Simulation summary

CCSD(T)//ωB97X-D3(BJ) run on gas-phase proton-transfer reaction SiCl4 + HN(CH3)2 → SiCl3N(CH3)2 + HCl (remark: the same calculation in ωB97M-V missed its lab check on activation energies) finished: activation enthalpy at 298 K relative to the separated reactants on the singlet surface = 33.2 kJ mol⁻¹
transition-state theory on HSE06-D3(BJ)//r2SCAN+rVV10 with a CCSD(T) cluster correction run on otherwise H-passivated Si(110) surface, reaction PH3(g) → PH2* + H* (dissociative adsorption; PH2 goes to the Si atom and H to the Ge atom) at two bonded surface atoms (bare Si and bare Ge), 1.25 nm² cell (remark: r2SCAN+rVV10 missed its lab check on barriers) finished: log10 of the number of barrier crossings per second per free site from the gas at 1 Torr, 400 °C = 2.9, log10 of the number of barrier crossings per second per free site from the gas at 1 Torr, 600 °C = 2.8, log10 of the number of barrier crossings per second per free site from the gas at 1 Torr, 800 °C = 2.7, log10 of the number of barrier crossings per second per free site from the gas at 1 Torr, 1000 °C = 2.7, lg(k/s⁻¹), adsorbed state → TS, at 400 °C = 6.4, lg(k/s⁻¹), adsorbed state → TS, at 600 °C = 7.8
RPBE//r2SCAN+rVV10 run on ZnF2(110) surface, ligand transfer F* + SiHCl(CH3)2 → Cl* + SiHF(CH3)2, which hands Cl to a top Zn atom (originally bonded to 5 F), 1.65 nm² cell (remark: r2SCAN+rVV10 missed its lab check on barriers) finished: energy barrier from the adsorbed state = 0.84 eV, transition-state energy relative to the separated reactants = 0.81 eV, energy barrier of the back reaction from the adsorbed products = 0.62 eV
r²SCAN run on cobalt aluminide (space group Pm-3m), point defect O_i, most stable site, O next to 2 Co and 4 Al, O taken from O2 gas (remark: not checked against measurements; run without spin, though r2SCAN would give the crystal moments) finished: solution energy E_sol excluding zero-point energy = 0.15 eV, dissolution energy including zero-point vibrational energy = 0.17 eV